Calculated properties

| formula | case | method | remark | result |
|---|---|---|---|---|
| elementary step CH2C(C)C(CH3)CO* + O* → CHC(C)C(CH3)CO* + OH* on Ru(10-15) | - | optB88-vdW//rev-vdW-DF2 | not checked against measurements | reaction energy (each species adsorbed separately) 0.54 eV |
| clean molybdenum (110) surface | reaction BuCN → C5H8N* + H* (by C-H scission; BuCN = pentanenitrile), 1.12 nm² periodic slab model | rev-vdW-DF2//r2SCAN+rVV10 | not checked against measurements | reaction energy (from the separated reactants to the adsorbed products, with the surface annealed) -3.53 eV |
| a-SiO2 with a surface OH coverage of 4.1 per nm² | reaction OH* + MeSO3H → O3SMe* + H2O (MeSO3H = methanesulfonic acid), 1.45 nm² periodic slab model | ωB97M-V//r2SCAN+rVV10 | not checked against measurements; one patch of a glass that a learned potential made; the slab has a lower form | reaction energy (from the separated reactants to the adsorbed products) -0.85 eV; reaction energy (from the separated reactants to the separated products) -0.42 eV; desorption energy of the gaseous product 0.43 eV |